Calculated properties

- Ruddlesden–Popper NaPrTiO4, electrons: HSE06 thermoelectric power (TEP) at 300 K with doping of 1e+18 per cubic centimetre -561 μV K⁻¹, thermoelectric power (TEP) at 300 K with doping of 1e+19 per cubic centimetre -363 μV K⁻¹, thermoelectric power (TEP) at 300 K with doping of 1e+20 per cubic centimetre -166 μV K⁻¹, thermoelectric power (TEP) at 300 K with doping of 1e+21 per cubic centimetre -26 μV K⁻¹
- K2CuP in Cmcm, orthorhombic, holes: HSE06+SOC thermoelectric power (TEP) at 300 K with doping of 1e+18 per cubic centimetre 596 μV K⁻¹, thermoelectric power (TEP) at 300 K with doping of 1e+19 per cubic centimetre 400 μV K⁻¹, thermoelectric power (TEP) at 300 K with doping of 1e+20 per cubic centimetre 219 μV K⁻¹, thermoelectric power (TEP) at 300 K with doping of 1e+21 per cubic centimetre 103 μV K⁻¹
- monoclinic silver monoxide, holes: r²SCAN+SOC (remark: The undoped crystal's own electrons and holes change the coefficient by 10 μV/K or more up to 10¹⁹ per cm³ at 300 K, up to 10²⁰ at 600 K and up to 10²¹ at 900 K, and the second set's often at heavier doping and lower temperature too. Those values, of which some even have their sign reversed, hang on the gap, and on giving electrons and holes the same relaxation time. r2SCAN usually makes a gap too narrow. HSE06 gives these bands a gap of 0.84 eV) thermoelectric power (TEP) at 300 K with doping of 1e+18 per cubic centimetre -126 μV K⁻¹, thermoelectric power (TEP) at 300 K with doping of 1e+19 per cubic centimetre 201 μV K⁻¹, thermoelectric power (TEP) at 300 K with doping of 1e+20 per cubic centimetre 267 μV K⁻¹, thermoelectric power (TEP) at 300 K with doping of 1e+21 per cubic centimetre 103 μV K⁻¹
- ScIn3S6 in R3, rhombohedral, electrons: HSE06+SOC thermoelectric power (TEP) at 300 K with doping of 1e+18 per cubic centimetre -300 μV K⁻¹, thermoelectric power (TEP) at 300 K with doping of 1e+19 per cubic centimetre -132 μV K⁻¹, thermoelectric power (TEP) at 300 K with doping of 1e+20 per cubic centimetre -67 μV K⁻¹, thermoelectric power (TEP) at 300 K with doping of 1e+21 per cubic centimetre -38 μV K⁻¹